{"compound": "Ag16Zn8ZrSi7Se32", "space_group": "I-4", "system": "(001) surface plane", "method": "r²SCAN", "γ_surf [J/m²]": 0.40}
{"compound": "K2SnSe3", "space_group": "P21/c", "system": "(100) surface plane", "method": "r²SCAN", "γ_surf [J/m²]": 0.13}